{"compound": "hexagonal La2O3", "system": "V(O)-Zr(La) pair, charge +2, spin 1/2, on the O site with 4 La at a mean 2.39 Å, about C3v symmetry, nucleus: La with 6 O at 2.36 to 2.65 Å, with the most spin, mean of 3 alike", "method": "PBEsol on HSE06 geometries", "remark": "hardly checked against measurements for such a metal; the orbital term is left out, and may be large; the isotropic part lacks core polarization", "¹³⁹La isotropic hyperfine coupling constant [MHz]": 218, "anisotropic ¹³⁹La hyperfine coupling constant b (A∥ = a + 2b) [MHz]": 23.0}